DFT results

According to DFT-HSE06, Sc4SiN3 (space group C2/m, no. 12) has a ρ of 3.93 g/cm³ and a decomposition energy (negative if stable) of 114 meV per atom.

According to r2SCAN+U, Magnéli phase V5O9 has a ρ of 4.67 g/cm³, a decomposition energy (negative if stable) of 3 meV per atom and a DOS(E_F) of 0.12 per eV per atom.

At the DFT-r2SCAN level, CaB2C6 (space group Amm2, no. 38) shows a ρ of 2.16 g/cm³ and a cohesive energy of the solid of 6.89 eV per atom.

Measurements on CuWO4 (P-1) find a density of 7.5 g/cm³ (298 K). According to DFT-r2SCAN, triclinic CuWO4 has a ρ of 7.74 g/cm³, a decomposition energy (negative if stable) of 4 meV per atom and a cohesive energy of the solid of 5.67 eV per atom.

At the DFT-r2SCAN level, SrAg3Sb2 (space group C2/m, no. 12) shows a ρ of 7.29 g/cm³, a decomposition energy (negative if stable) of 33 meV per atom, a cohesive energy of the solid of 2.99 eV per atom and a DOS(E_F) of 0.25 per eV per atom.

According to r2SCAN+rVV10, 1T-CrSe2 has a ρ of 5.74 g/cm³, a decomposition energy (negative if stable) of 43 meV per atom, a cohesive energy of the solid of 3.70 eV per atom and a DOS(E_F) of 0.49 per eV per atom.

At the DFT-r2SCAN level, Mg2Tc (space group P4/nmm) shows a ρ of 4.39 g/cm³, a decomposition energy (negative if stable) of 24 meV per atom, a cohesive energy of the solid of 3.22 eV per atom and a DOS(E_F) of 0.32 per eV per atom.

According to DFT-r2SCAN, YFe2Si2 (space group I4/mmm) (no spin) has a ρ of 5.78 g/cm³, a cohesive energy of the solid of 5.05 eV per atom and a DOS(E_F) of 0.699 per eV per atom.

At the r2SCAN+U level, BiCoO3 (space group Pnma) shows a ρ of 8.90 g/cm³ and a decomposition energy (negative if stable) of 102 meV per atom.

According to DFT-r2SCAN, Ag2HfTeO6 (space group R3, no. 146) has a ρ of 7.37 g/cm³, a decomposition energy (negative if stable) of 42 meV per atom and a cohesive energy of the solid of 4.72 eV per atom.

At the r2SCAN+rVV10 level, BaSn3S4 (space group R-3m, no. 166) shows a ρ of 4.89 g/cm³, a decomposition energy (negative if stable) of 144 meV per atom and a cohesive energy of the solid of 4.01 eV per atom.

At the r2SCAN+rVV10 level, Cs2CdSnTe4 (space group I-42m, no. 121) shows a ρ of 5.39 g/cm³, a decomposition energy (negative if stable) of -26 meV per atom and a cohesive energy of the solid of 2.87 eV per atom.

At the DFT-r2SCAN level, AlTiN2 (space group R-3m, no. 166) shows a ρ of 4.79 g/cm³, a decomposition energy (negative if stable) of 216 meV per atom, a cohesive energy of the solid of 6.03 eV per atom and a DOS(E_F) of 0.32 per eV per atom.

At the r2SCAN+rVV10 level, kröhnkite-type Na2Cd(SO4)2·2H2O shows a ρ of 3.23 g/cm³, a decomposition energy (negative if stable) of -5 meV per atom and a cohesive energy of the solid of 4.10 eV per atom.

According to DFT-r2SCAN, Sr2Fe4GeP3 (space group P4mm) has a ρ of 5.15 g/cm³, a decomposition energy (negative if stable) of 60 meV per atom, a cohesive energy of the solid of 4.25 eV per atom and a DOS(E_F) of 0.66 per eV per atom.

At the DFT-r2SCAN level, YCrN2 (space group Pnma) shows a ρ of 6.09 g/cm³, a decomposition energy (negative if stable) of 95 meV per atom, a cohesive energy of the solid of 5.61 eV per atom and a DOS(E_F) of 0.24 per eV per atom.

At the r2SCAN+rVV10 level, Ba2TiS4 (space group Pnma) shows a ρ of 3.92 g/cm³, a decomposition energy (negative if stable) of -5 meV per atom and a cohesive energy of the solid of 5.24 eV per atom.

According to r2SCAN+rVV10, Ru2BeGe (space group P4/mmm, no. 123) has a ρ of 9.78 g/cm³, a decomposition energy (negative if stable) of 118 meV per atom, a cohesive energy of the solid of 5.53 eV per atom and a DOS(E_F) of 0.71 per eV per atom.

Experimentally, W2C (hexagonal) has a cohesive energy of 8.44 eV per atom (atomization energy from thermochemical data at 298 K). Experimentally, W2C (phase not stated) has a density of 17.15 g/cm³ (given as specific gravity). At the DFT-r2SCAN level, ε-W2C shows a ρ of 16.85 g/cm³, a decomposition energy (negative if stable) of 127 meV per atom, a cohesive energy of the solid of 7.84 eV per atom and a DOS(E_F) of 0.54 per eV per atom.

Experimentally, Be2SiO4 (R-3) has a density of 2.98 g/cm³ (phenakite, 298 K). According to r2SCAN+rVV10, Be2SiO4 (space group R-3) has a ρ of 2.98 g/cm³, a decomposition energy (negative if stable) of -19 meV per atom and a cohesive energy of the solid of 6.48 eV per atom.

According to r2SCAN+rVV10, MgB2O4 (space group Pbcn, no. 60) has a ρ of 2.73 g/cm³, a decomposition energy (negative if stable) of 69 meV per atom and a cohesive energy of the solid of 6.41 eV per atom.

At the r2SCAN+rVV10 level, LiAuSe2 (space group C2/m) shows a ρ of 6.93 g/cm³, a decomposition energy (negative if stable) of 28 meV per atom, a cohesive energy of the solid of 3.26 eV per atom and a DOS(E_F) of 0.10 per eV per atom.

Measurements on MgScO(BO3) (warwickite, Pnma) find a density of 3.325 g/cm³ (X-ray diffraction). According to DFT-r2SCAN, MgScO(BO3) (space group Pmc21, no. 26) has a ρ of 3.34 g/cm³, a decomposition energy (negative if stable) of 18 meV per atom and a cohesive energy of the solid of 6.53 eV per atom.

At the DFT-r2SCAN level, Mg3HfCu8 (space group P3m1, no. 156) shows a ρ of 7.51 g/cm³, a decomposition energy (negative if stable) of 4 meV per atom, a cohesive energy of the solid of 3.70 eV per atom and a DOS(E_F) of 0.50 per eV per atom.